formula; space group; system; functional; remark; result
Gd3Si2O8Br (100) surface; Ima2; -; r²SCAN; perhaps lowered by a distortion; E_surf 1.00 J m-2
beta-TiCu3; -; -; r²SCAN; -; "ωp,mid/ωp,max (principal values) 0.72; solar-weighted absorptance of a planar surface 44 %; visible light transmittance of a film 10 nm thick 26 %; −ε′/ε″ (633 nm) 0.00; reflectance (633 nm) 53 %; reflectance difference between polarizations at 633 nm 9 points"
Ti3Bi; P6_3/mmc; spin-unpolarized; r²SCAN; -; cell volume per atom 18.5 Å^3/atom
Cu2ZnSiSe2S2; Pc; -; r²SCAN; -; "mass density 4.71 g/cm^3; decomposition energy (negative if stable) -1 meV atom⁻¹; atomisation energy per atom 3.70 eV per atom"
AgAuCd2; Fm-3m; -; r²SCAN; -; "mass density 11.73 g/cm^3; decomposition energy (negative if stable) 6 meV atom⁻¹; total DOS at the Fermi energy 0.24 per eV per atom"
In4GeSb2Te; I-42m; -; r2SCAN+rVV10; -; cell volume per atom 33.5 Å^3/atom
NiTeO4; P2_1/c; temperature: 300, grain: 20, mass of: Te, mass: 72.6; Boltzmann equation in the hybrid HSE06, with Te's mass set to 72.6; without scattering by spins; "lattice thermal conductivity along the b axis at room temperature from the Boltzmann transport equation in HSE06 with the atomic mass of one element changed 15.83 W/(m·K); HSE06 phonon thermal conductivity in the c direction at room temperature from the Boltzmann transport equation with the mass of one atomic species changed 22.65 W/(m·K); orientationally averaged lattice thermal conductivity κ_lat with boundary scattering in 20 nm grains and a modified mass for one element (HSE06-BTE, T = 300 K) 6.77 W/(m·K)"
Ta2O5; Pmmn; -; r2SCANh; -; net spin moment 0.00 Bohr magnetons per atom